crystal	symmetry	case	method	remark	result
dissociation step *CH3C(C)(CH2)NH2 → *CH3C(CH2)NH2 + *C on the (111) facet of Pt	-	-	r2SCAN+rVV10//rev-vdW-DF2	not checked against measurements	surface reaction energy ΔE, each adsorbate in its own cell -0.69 eV
Br elimination from adsorbed ZrBr2 to adsorbed ZrBr on Si-terminated ZrSi2(021) (lattice axes c < a < b)	-	-	RPBE//rev-vdW-DF2	this method puts whole depositions too far uphill	surface reaction energy ΔE, each adsorbate in its own cell 0.00 eV
an adatom of Ni on the Se face on free-standing monolayer MoSSe (Janus 2H)	-	-	dielectric-dependent range-separated hybrid r2SCAN	such values missed their lab check	ε(+1/0) − E_v 0.53 eV; E_c − ε(+1/0) 2.07 eV; vacuum-referenced (+1/0) charge transition level -5.81 eV
WSi2	I4/mmm	rhodium-for-silicon substitution	optB86b-vdW on r2SCAN geometries	not checked against measurements; may not be converged with the cell's size	defect formation energy of dissolved Rh, chemical potentials fixed by bulk Rh and bulk Si 2.01 eV
AlN	-	boron-yttrium pair (B_Al–Y_Al), charge +1, spin 1/2, about Cs symmetry, nucleus: Al with 4 N at 1.85 to 1.91 Å, 1.91 Å from the atom with the most spin, mean of 2 alike	HSE06	-	spin-up minus spin-down electron count in the atom's Voronoi cell 0.000 electrons; integrated s spin density inside the atomic PAW sphere -0.003 electrons; p-projected spin magnetization within the atom's PAW sphere -0.004 electrons; integrated d spin density inside the atomic PAW sphere 0.005 electrons
α-cristobalite SiO2(101) slab bearing 4.9 single silanols (≡Si-OH) per square nanometer of surface	-	band of the bend of OH bonded to Hf and Si (one mode per cell) at the reacting site after the step O-H* + Hf(OEt)4 → O-Hf(OEt)3* + EtOH, simulation cell of 1.6 nm²	PBEsol	such values missed their lab check in r2SCAN+rVV10; the product may have lower forms	harmonic vibrational wavenumber ν̃ 843 1/cm
F-terminated m-HfO2(-111) (18.3 F nm⁻²)	-	ligand transfer F* + CCl4 → Cl* + CFCl3, which hands Cl to a top Hf atom (originally bonded to 5 F and 3 O), cell area 1.31 nm²	RPBE//r2SCAN+rVV10	not checked against measurements; the starting site has a lower form; the surface is metastable, as it has a lower form	adsorption energy before reaction (negative if bound) 0.26 eV; reaction energy with products still adsorbed, relative to the separated reactants 1.80 eV; energy change of reaction at infinite separation of reactants and products, using the lowest-energy form of the surface found 0.34 eV
dissociation of adsorbed SiH3Cl into SiH3* and Cl* on the Ni/Si-terminated (111) surface of NiSi at a Cp precoverage of 1.9 nm⁻²	-	A = 1.54 nm²	RPBE//rev-vdW-DF2	the clean surface was searched harder than the layer; it binds differently on the clean surface; the clean surface's cell may differ in width	difference in gas-referenced transition-state energy between the covered and clean surfaces (covered − clean) -0.32 eV
the aqueous cleavage of the Si-N bond of Si(NH2)3-NH2 (a cluster model of silicon nitride) by acid hydrolysis with H3O⁺	-	4 further explicit waters, etchant at 1 mol/L, associative path	PBE0-D3(BJ)/SMD//B3LYP-D4	this method missed its lab check	Gibbs energy ΔG of the post-reactive complex relative to the reactants at infinite separation (25 °C) -135.4 kJ mol⁻¹
reaction NiCp(NO)(g) + 3/2 chd(g) → Ni(s) + 3/2 C6H6(g) + CpH(g) + 1/2 N2(g) + H2O(g)	-	chd: 1,3-cyclohexadiene	r2SCAN+rVV10//rev-vdW-DF2	this method missed its lab check, putting depositions too far uphill	reaction energy without zero-point or thermal corrections -2.83 eV; ΔG_rxn (200 °C, each gas at 1 bar) -3.90 eV; ΔG_rxn (300 °C, each gas at 1 bar) -4.10 eV; ΔG_rxn (400 °C, each gas at 1 bar) -4.31 eV
(La, Ta):ZrO2, antipolar orthorhombic Pbca, La/(all cations) = 6.25%, Ta/(all cations) = 6.25%	-	lattice-matched to the polar phase's (001) plane under +2% biaxial strain, own minimum-energy orientation, cation disorder from a single Zr28La2Ta2O64 SQS	r2SCAN+rVV10	-	mean q_B(La) 2.16 e; mean q_B(Zr) 2.69 e; mean q_B(Ta) 3.03 e; mean q_B(O) -1.34 e
near-interface F-decorated C_Si defect in the polar-face SiO2/4H-SiC stack	-	0.8 Å from the SiO2/4H-SiC(0001) Si-face interface (interface 1), on the 4H-SiC side	HSE06	one site in one model; not checked against measurements	E_bind(F) w.r.t. F_i 7.3 Å into 4H-SiC, positive if bound, E_F = E_midgap of 4H-SiC 5.36 eV; fluorine binding energy (> 0 if bound) relative to the interstitial 7.3 Å within 4H-SiC, E_F at the CBM of 4H-SiC 3.49 eV
gaseous TiCl4(PH3)	-	name: tetrachloro(phosphine)titanium	B2GP-PLYP-D3(BJ)//ωB97X-D3(BJ)	not checked against measurements	adiabatic EA (anion relaxes to weakly associated fragments) 2.52 eV; vertical photodetachment energy of the anion (loosely associated fragments) 3.10 eV
amorphous indium-zinc oxide (1:3 In:Zn)	-	Zn atom (bonded to 4 O; 2.44 Å from the defect) at interstitial H (charge +1; as a hydroxyl; nearest metals Zn at 2.4 Å, Zn at 2.4 Å, Zn at 2.6 Å, In at 2.6 Å and In at 2.9 Å)	LAK on r2SCAN geometries	such values missed their lab check; a learned potential made the glass	⁶⁷Zn C_Q 20.2 MHz
diamond cubic Si	Fd-3m	S on Si's site next to interstitial Ni, charge +1, spin 1/2, about C1 symmetry, nucleus: Ni with 1 S at 2.22 Å and 5 Si at 2.28 to 2.57 Å, part of the defect and with the most spin	HSE06	-	spin-up minus spin-down electron count in the atom's Voronoi cell 0.271 electrons; integrated s spin density inside the atomic PAW sphere 0.017 electrons; p-projected spin magnetization within the atom's PAW sphere 0.004 electrons; integrated d spin density inside the atomic PAW sphere 0.226 electrons
gaseous Si(CH2SiMe3)(OMe)3	-	name: trimethoxy(trimethylsilylmethyl)silane	binary-encounter-Bethe (BEB) theory on G0W0 levels//ωB97X-D3(BJ)	not checked against measurements	total ionisation cross section σ_ion for 100 eV electrons 32.4 Å²; total ionisation cross section σ_ion for 200 eV electrons 25.8 Å²; total ionisation cross section σ_ion for 500 eV electrons 15.2 Å²; total ionisation cross section σ_ion for 1000 eV electrons 9.20 Å²
(0001) LaF3 surface	-	ligand transfer F* + SiI4 → I* + SiFI3, which hands I to a top La atom (originally bonded to 9 F), cell area 1.33 nm²	RPBE//r2SCAN+rVV10	not checked against measurements	adsorption energy before reaction (negative if bound) 0.38 eV
bare Co(0001)	-	C atom (bonded to H and 2 C, and to 2 Co of the surface; one of 2 alike) of intact adsorbed RuCp2, coverage 1.19 per nm²	RPBE ΔSCF on r2SCAN+rVV10 geometries	its lab check passed, but had no case like this; partly dissociated, with a bond stretched by over 18%; at best metastable, as a reacted form is lower	C 1s core-level binding energy relative to E_F (calibrated against one experimental peak) 284.30 eV
H interstitial in amorphous In-Nb-O (In:Nb = 5:1)	-	charge: -1, H–In bonds: 1.75 Å and 2.14 Å, nearest O to H: 2.51 Å	r2SCAN	a learned potential made the glass; this method's wavenumbers just missed their lab check	harmonic ν_max of H 1733 1/cm; Bader charge on H -0.41 e
Ni2Si	Pnma	gallium-for-nickel substitution, lowest-energy inequivalent site	r2SCAN	not checked against measurements	defect formation energy of dissolved Ga, chemical potentials fixed by bulk Ga and bulk Ni 1.61 eV
amorphous Al2O3 surface with OH at an areal density of 7.2 nm⁻²	-	N atom (in C11H24N3Zr; bonded to H, 2 C and Zr; donating an H bond to O) of reacted ZrCp(NMe2)3 (turned into C11H24N3Zr (with H from the slab, on O)), coverage 0.45 × 10¹⁴ cm⁻²	r2SCAN ΔSCF on r2SCAN+rVV10 geometries	its lab check passed, but had no case like this; one small patch, and a learned potential made the glass; the surface is metastable, as it has a lower form; other products may be lower	N 1s core ionization energy (relative to the vacuum level of the surface with no adsorbate, calibrated using one experimental peak) 404.78 eV
amorphous multicomponent oxide with In, Ga and Zn cations in a mole ratio of 1:3:6	-	O atom (neighbours Zn at 1.93 Å (which has 4 O), Zn at 1.97 Å (4 O), Zn at 1.98 Å (3 O), Zn at 2.01 Å (3 O); 1.94 Å from the defect) at an O vacancy with one H 4.2 Å away (charge -1; as H on metal; the missing O was bonded to 1 Ga and 3 Zn; the metals nearest to the vacant site are Zn at 1.4 Å, Zn at 1.4 Å, Zn at 1.6 Å, Zn at 3.4 Å and Zn at 3.4 Å)	r2SCAN ΔSCF	not checked against measurements; a learned potential made the glass; metals trap two of the electrons, and in HSE06 such forms are almost never as stable as charge +1; without the cell's charged background, about 0.2 eV higher per unit of positive charge	O 1s XPS binding energy shift vs. the mean over O atoms in the defect-free film -1.07 eV
gaseous TaHCp2(OH)2	-	-	ωB97X-D3(BJ)	-	electric dipole magnitude 3.42 D
H3O⁺-assisted Si–N scission of Si(OSiH3)(NH2)2-NHSiH3 (SiON cluster model) by H3PO4 in water	-	reactants plus 3 explicit H2O, preformed etchant complex conc. 1 M, associative mechanism	LC-ωPBE-D3(BJ)/SMD//B3LYP-D4	this method missed its lab check	relative free energy ΔG of the adduct intermediate Int6 at 25 °C with the separated reactants taken as zero -119.5 kJ mol⁻¹; G(TS7) − G(separated reactants), Si–N breaks, 25 °C -77.2 kJ mol⁻¹; Gibbs energy ΔG of the post-reactive complex relative to the reactants at infinite separation (25 °C) -127.4 kJ mol⁻¹